With r2SCAN+rVV10, we obtain for Y4C2SeI2 (space group P-3m1) an electron effective mass of 0.41 mₑ.